FrKAg2Te2 in P-3m1 | HSE | electron effective mass: 0.13 m_e
In4LuS8Sc in C2/m, (010) biaxial strain, ε = -1% | PET-OMAD-S (machine-learned potential) (remark: without LO-TO splitting) | highest zone-center phonon: 292 cm-1
Ga2SnTe in I-42d | B1WC | calculated band gap: 0.77 eV
Al3PtTiW in Amm2, uniaxial strain ∥ [010]: -1% | r²SCAN | lowest optical phonon at the zone centre (negative if imaginary): 112.1 cm⁻¹
CSi5Ti8 in I-4 | PET-OMat-S (machine-learned potential) (remark: without LO-TO splitting) | highest zone-center phonon: 502 cm-1
Ag2ScInBr6 in R3 | PET-MAD-S 1.6 (machine-learned potential) | elastic constant C44: 6.83 GPa | Poisson's ratio (Hill average): 0.389 | longitudinal speed of sound in a polycrystal: 2.763 km/s | transverse speed of sound in a polycrystal: 1.180 km/s | elastic Debye temperature: 128.0 K
Rb4Sb2Zn in R-3m | HSE | electron effective mass: 0.24 m_e
Cl6In2LaNa in R3 | MS0 | formation energy: -1.73 eV/atom
Ba3MgAg2 in P4/mmm, on the lattice of Ca3MgAg2 | HSE | calculated band gap: 0.00 eV
As5P3 in P3m1 | DFT-LDA (remark: doubtful: it includes the strain energy of another functional's geometry) | energy of mixing from P and As in the P-3m1 structure: 30.32 meV/atom
ordered In0.8Al0.2P0.2Sb0.8 in I-4m2 | TASK | electron effective mass: 0.06 m_e
PSSe2Tl in Immm | r²SCAN (remark: doubtful) | hole mass (harmonic mean over directions): 0.925 m_e
hexagonal CdS, uniaxial strain ∥ [0001]: -2% | r²SCAN | static dielectric constant: 8.9 [expt.: unstrained CdS (hexagonal, P63mc): static permittivity = 10 (at 1 MHz)]
Bi2Pd in Cmce | r²SCAN | density of states within about 0.2 eV of the Fermi level: 0.448 states/eV per atom
KLi3O2 in Pn-3m | r²SCAN (remark: doubtful: the cell and its end members may not have kept one structure) | energy of mixing from Li2O and K2O in the Fm-3m structure: 484.2 meV/atom
AlFK2O2 in P-3m1, with the lattice vectors of K2RhO2F | HSE (remark: without LO-TO splitting) | highest zone-center phonon: 612 cm-1